{"compound": "freestanding (010)-oriented HfO2 thin film 6 cation layers thick, cut from the ferroelectric orthorhombic Pca2_1 phase", "system": "2 × 1 surface unit cell, both faces bare, polar direction [001]", "method": "r2SCAN+rVV10", "remark": "not checked against measurements", "surface stress along the cell's 10.08 Å edge (positive if tensile) [N/m]": -1.53, "surface stress perpendicular to the cell's 10.08 Å edge (positive if tensile) [N/m]": 0.17, "magnitude of the shear surface stress along the cell's 10.08 Å edge [N/m]": 0.07}